Simulation summary

With DFT-PBEsol, we obtain for CuCd₂Ti₆ in No. 69 a lowest Γ-point phonon frequency excluding acoustic modes (imaginary reported as negative) of 88.74 1/cm.

Calculations on Zn₂Cd₂SrBa in No. 164 with DFT-PBEsol yield a lowest Γ-point phonon frequency excluding acoustic modes (imaginary reported as negative) of 56.13 1/cm.

Calculations on HfSi2GeS8 in Cmm2 with DFT-r2SCAN yield a lowest Γ-point phonon frequency excluding acoustic modes (imaginary reported as negative) of -162.8 1/cm.

Calculations on Al2CO in R-3m (at 6 GPa) with DFT-r2SCAN yield a lowest Γ-point phonon frequency excluding acoustic modes (imaginary reported as negative) of 158.0 1/cm, an average κL at 300 K of 21.29 W/(m·K), a phonon thermal conductivity perpendicular to the c-axis at 300 K of 22.37 W/(m·K) and an average lattice thermal conductivity of the isotopically pure crystal at 300 K of 21.32 W/(m·K).

Calculations on TlSrCsCl₆ in No. 149 with DFT-PBEsol yield a lowest Γ-point phonon frequency excluding acoustic modes (imaginary reported as negative) of 15.85 1/cm, an ε∞ (isotropic average) of 2.717, a polarization-averaged long-wavelength refractive index of 1.648 and an extraordinary minus ordinary refractive index of -0.084.

Calculations on Ga₄CuPd in No. 123 with DFT-PBEsol yield a lowest Γ-point phonon frequency excluding acoustic modes (imaginary reported as negative) of 81.43 1/cm, an ab-plane electron-phonon resistivity at 300 K of 9.364 micro-ohm cm, a ρph(300 K) along c of 10.86 micro-ohm cm, a λep of 0.513 and a mean free path of electrons at 300 K of 9.581 nm.

Calculations on GaIn₂BSb₄ in No. 25 with PET-OMAD-S (machine-learned potential) yield a lowest Γ-point phonon frequency excluding acoustic modes (imaginary reported as negative) of 39.31 1/cm.

Calculations on Al₂NP in No. 31 (at p = 3 GPa) with DFT-r2SCAN yield a lowest Γ-point phonon frequency excluding acoustic modes (imaginary reported as negative) of 103.2 1/cm, an average κL at 300 K of 40.29 W/(m·K) and an average lattice thermal conductivity of the isotopically pure crystal at 300 K of 40.30 W/(m·K).

Calculations on AgNaO₂ in No. 15 with DFT-HSE06 yield a lowest Γ-point phonon frequency excluding acoustic modes (imaginary reported as negative) of 116.7 1/cm.

Calculations on Ga₃PdIr₂ in No. 123 with DFT-r2SCAN yield a lowest Γ-point phonon frequency excluding acoustic modes (imaginary reported as negative) of 48.41 1/cm.

With DFT-PBEsol, we obtain for AgYSr₂F₈ in No. 139 a lowest Γ-point phonon frequency excluding acoustic modes (imaginary reported as negative) of 57.24 1/cm, an ε∞ (isotropic average) of 2.516, a polarization-averaged long-wavelength refractive index of 1.586 and an extraordinary minus ordinary refractive index of -0.012.

With DFT-PBEsol, we obtain for CuRh₂Mg₃ in No. 65 a lowest Γ-point phonon frequency excluding acoustic modes (imaginary reported as negative) of 74.96 1/cm.